Calculated properties

crystal	system	theory	remark	¹⁷O NMR quadrupolar coupling parameter C_Q [MHz]
low-density non-crystalline InGaZnO4 (mass density 4.75 g/cm³)	O atom (bonded to 1 In and 3 Ga; to 1 In and 2 Ga without the defect; 2.75 Å from the defect) at an O vacancy holding two H (charge 0; as two H on metals; the missing O was bonded to 2 In, 1 Ga and 1 Zn; nearest metals Zn at 2.0 Å, Ga at 2.4 Å, In at 2.5 Å, In at 2.5 Å and Ga at 3.3 Å)	HSE06 on r2SCAN geometries	such values missed their lab check; a learned potential made the glass	3.13